DFT results

LAK on r2SCAN geometries gives an O atom (bonded to 3 In and 1 Zn; 3.48 Å from the defect) at an O vacancy holding one H (charge -1; as H on metal; the missing O was bonded to 3 In and 1 Ga; nearest metals In at 1.6 Å, In at 1.8 Å, In at 2.2 Å, Zn at 3.5 Å and Ga at 3.6 Å) in InGaZnO₄ in the amorphous phase (remark: such values missed their lab check; a learned potential made the glass; metals trap two of the electrons, and in HSE06 such forms are almost never as stable as charge +1) a C_Q(¹⁷O) of 1.73 MHz.